Simulation summary

We ran r²SCAN on Ba2Ir3PdSn4 (P-4m2) and found that its bulk resistivity times mean free path along the axis where the product is largest is 66.7 ×10⁻¹⁶ Ω m².

We ran r²SCAN on HfTi2Fe9 (R-3m) and found that its Fermi-level DOS including spin-orbit effects is 0.39 per eV per atom and its spin-orbit-corrected cohesive energy E_coh is 4.87 eV atom⁻¹.

We ran r²SCAN on CaGeSi (R-3m) and found that its DOS at E_F is 0.15 per eV per atom.

We ran r²SCAN on Y2AuIn (P4/mmm) and found that its absorptive part of the interband relative permittivity at 3 eV is 13 and its absorptive part of the interband relative permittivity at 5 eV is 5.6.

We ran r²SCAN on V6IrPd (Pm-3) and found that its absorptive part of the interband relative permittivity at 3 eV is 18 and its absorptive part of the interband relative permittivity at 5 eV is 9.3.

When C23H16 (P-1) is calculated with r2SCAN+rVV10, the conduction-band density-of-states effective mass is 3.9 mₑ, the conduction-band effective DOS at 300 K is 1.9e+20 per cm³, the energy separation between the two lowest conduction bands is 0.28 eV, the effective mass (holes) is 5.9 mₑ, the hole DOS effective mass is 4.9 mₑ and the effective valence band density of states (300 K) is 2.7e+20 per cm³.

When MgAg4 (C2/m) is calculated with r²SCAN, the silver 4d density of states at the Fermi energy per eV per silver atom is 0.035.

We ran r²SCAN on La2CoAu (Amm2) and found that its bulk modulus K is 61 GPa.

We ran r2SCAN+rVV10 on La2OSe2 (Cmc21) and found that its CBM effective mass is 0.66 mₑ.

When RbHg2AlSe4 (I222) is calculated with r2SCAN+rVV10, the electron effective mass along a is 0.17 mₑ, the electron mass parallel to the b-axis is 0.28 mₑ and the m_e* along c is 0.40 mₑ.

When LaMg4Pt2 (P42/mnm) is calculated with r²SCAN, the Re ε_r at 633 nm wavelength is -8.2 and the dielectric loss factor ε″ at 633 nm wavelength is 18.

We ran r²SCAN on Na2GeOSe2 (Cmc21) and found that its ΔH_f is -1.24 eV atom⁻¹.

We ran HSE on CdSc3(BO3)4 (R32) and found that its calculated electronic band gap is 0.00 eV.

When Tb3NTe3 (P21/c) is calculated with r2SCAN+rVV10, the E(VB) − E(VB−1) is 0.23 eV.

We ran r²SCAN on Li3IrH6 (Pnma) and found that its CBM effective mass is 0.52 mₑ.

When Sc3Pd2Ga7 (Cmmm) is calculated with r²SCAN, the palladium electric field gradient (V_zz) is -4.29 ×10²¹ V/m², the η_Q(Pd) is 0.01, the abs(C_Q) for Pd is 68.5 MHz and the highest-frequency Pd NQR line is 20.5 MHz.